DFT results

Task: estimate the r2SCAN meta-GGA result for Cd₂SiGeAs₄ in I4̄, no. 82.
Answer: directionally averaged hole effective mass (harmonic mean) 0.103 m₀, polycrystalline shear modulus in the Voigt-Reuss-Hill approximation 32.84 GPa, Young's modulus (Voigt–Reuss–Hill average) 84.28 GPa, excess enthalpy over a mechanical mixture of I4̄2d CdSiAs₂ and I4̄2d CdGeAs₂ -0.096 meV/atom, Voigt-Reuss-Hill Poisson ratio ν_VRH 0.283 and longitudinal wave velocity of the polycrystalline aggregate 4.542 km s⁻¹

Q: What does MACE-MPA-0 (machine-learned potential) give for Tc₃Co in Pm3̄m, no. 221?
A: The transverse elastic wave velocity in the polycrystal is 3.448 km s⁻¹ and the Debye temperature from elastic constants is 482.4 K.

As measured, undoped CuGaSe2 (chalcopyrite, I-42d) has a band gap of 1.67 eV.
Q: What does HSEsol give for a Mn dopant on a Cu site (Mn_Cu) in chalcopyrite CGSe (1-in-8 doping, with -1.6% equibiaxial strain parallel to (001)) (remark: doubtful: the moment doesn't fit the electron count, so bands are partly filled on this k-mesh)?
A: The computed max. energy gap near E_F is 1.081 eV, the computed HOMO-LUMO energy gap ΔE_HL is 0.000 eV, the net magnetic moment of the simulation cell (spin only) is 4.25 μ_B and the highest spin moment of any atom is 4.191 μ_B.

Task: estimate the MACE-MPA-0 (machine-learned potential) result for NiPtGe₂ in Pmn2₁, no. 31.
Answer: average volume per atom 15 Å^3/atom